{"compound": "MoCl5* dissociation into MoCl4* and Cl* on the Si-terminated (112) surface of tetragonal MoSi2 with 19.4 preadsorbed Mo atoms per nm²", "system": "lateral cell area: 1.24 nm²", "method": "r2SCAN+rVV10//rev-vdW-DF2", "remark": "the same calculation in rev-vdW-DF2 missed its lab check on clean surfaces' barriers; the saddle has no imaginary mode on a rigid slab; further bonds break past the saddle", "saddle-point energy with respect to the gaseous reactant [eV]": -8.70}
{"compound": "bare Ru(0001) surface", "system": "reaction Hf(NEtMe)4 → C12H31HfN4* + H* (by C-H scission; Hf(NEtMe)4 = tetrakis(ethylmethylamido)hafnium) at a full inhibitor layer of aniline (bound by aniline → C6H6N* + ½ H2; 1.9 per nm²), less one molecule per cell,, lateral cell area 1.57 nm², under 10 Pa of gas", "method": "transition-state theory on r2SCAN+rVV10", "remark": "not checked against measurements; with estimated vibrations", "activation energy for reaction out of the adsorbed state from the Arrhenius equation at 250 °C [eV]": 0.54, "log10 of the frequency factor for reaction of the adsorbed molecule in s⁻¹ at 250 °C": 13.1, "base-10 logarithm of the unimolecular rate constant from the adsorbed state in s⁻¹ at 250 °C": 7.9, "common logarithm of the rate coefficient for the reverse process (per second) at 250 °C": 6.1, "log10 of the reactive sticking probability at 250 °C": 0.0}